First-principles data

Compound & Space group & System & Functional & Remark & Result \\
\hline
Sr$_{3}$ScRhO$_{6}$ & R$\bar{3}$c, No. 167 & Na substitutional on Sr, 1 out of 12 & r2SCAN & - & substitution energy E$_{sub}$ 3.6 eV \\
Zr$_{2}$NbPd & P4/mmm, No. 123 & - & PBEsol & - & atomic volume 19 Å³/atom \\
Ba2Mg2AsPH2 & P31m & - & PET-MAD-S 1.6 (machine-learned potential) & - & polycrystalline transverse sound velocity 2.548 km s⁻¹; Debye characteristic temperature from elastic data 299.7 K \\
Fe$_{3}$Al$_{2}$Si & P6$_{3}$/mmc, No. 194 & (10$\bar{1}$0) surface plane, 8.3-Å-thick slab & HSE06 & doubtful: it includes the strain energy of another functional's geometry & surface energy γ 1.6 J m⁻² \\